Simulation summary

Task: estimate the r²SCAN result for a neutral Mo-site vacancy (site 3 of 3) in WMo5N6 (R32, rhombohedral) (48-atom host supercell, chemical potentials taken from the elemental phases).
Answer: formation energy -1.22 eV

Task: estimate the PET-OMAD-S (machine-learned potential) result for a neutral Pt vacancy (13-fold site) in SrCaPt8B2 (P-31m) (36-atom cell, from the pure elements).
Answer: formation energy 1.88 eV

Q: What does MS-B86bl give for Sb4O2S2TeSe (Cm, monoclinic)?
A: The mean electron effective mass is 0.26 electron masses.

Task: estimate the MVS result for a La2CoSi(11-20) slab (R3m, rhombohedral) (film thickness 4.0 Å).
Answer: density of states within about 0.2 eV of the Fermi level 0.868 states/eV per atom

Q: What does GGA-PBEsol give for the (11-20) surface of Nb4ZnSnC2 (P-6m2) (7.9 Å film)?
A: The surface energy is 2.41 J/m².

Q: What does PET-MAD-S 1.6 (machine-learned potential) give for a neutral Lu vacancy (site 2 of 2) in CaLu2Po4 (P2/m) (28-atom cell, from the pure elements)?
A: The formation energy is 3.66 eV.

Q: What does PET-MAD-S 1.6+D3(BJ) (machine-learned potential) give for a sheet of HfSn2S3Se3 (R3) (2 layers)?
A: The cleavage energy is 0.32 J/m².

Q: What does PET-OMat-S (machine-learned potential) give for a neutral Nb vacancy in Nb2FePtSn2 (I-42d) (24-atom cell, from the pure elements)?
A: The formation energy is 2.29 eV.

Task: estimate the r²SCAN result for a N dopant on a C site (site 2 of 4) in SnSi5C6 (R3, rhombohedral) (site fraction 1/24).
Answer: calculated widest gap near the Fermi level 2.776 eV and calculated gap between filled and empty levels 0.000 eV

Q: What does r²SCAN give for Sr4In2Au6Sn7Ge (I-42m, tetragonal)?
A: The volume is 25.3 Å³ per atom.

Q: What does SevenNet-l3i5 (machine-learned potential) give for Ba4HfZrO8 (Cmmm, orthorhombic)?
A: The bulk modulus is 108 GPa.

Q: What does GGA-PBEsol give for a hexagonal CsVCl3(11-20) slab (P6_3/mmc, hexagonal) (film thickness 14.4 Å) (remark: not the ground state)?
A: The largest spin moment on one atom is 1.887 μB.

Task: estimate the PET-OMat-S (machine-learned potential) result for a Fe5Sn(110) slab (C2/m, monoclinic) (film thickness 14.2 Å).
Answer: surface energy 2.12 J/m²

Task: estimate the HSE result for the (100) surface of BaMg2AuZn (I4mm) (6.7 Å film).
Answer: work function 3.10 eV

Task: estimate the optB88-vdW result for a Mo dopant on a vanadium site (site 3 of 3) in HfV3In2C2 (P3m1, trigonal) (site fraction 1/12) (remark: doubtful: it includes the strain energy of another functional's geometry).
Answer: substitution energy 0.49 eV

Q: What does LDA give for TaMn2Al (Fm-3m)?
A: The density of states within about 0.4 eV of the Fermi level is 0.865 states/eV per atom, the spin polarisation near the Fermi level is -55.64 %, the largest spin moment on one atom is 1.037 μB, the magnetocrystalline anisotropy (positive for an easy axis) is 0.000 meV/atom, the magnetocrystalline anisotropy per volume (positive for an easy axis) is 0.000 MJ/m³ and the orbital moment of the most magnetic element is 0.030 μB.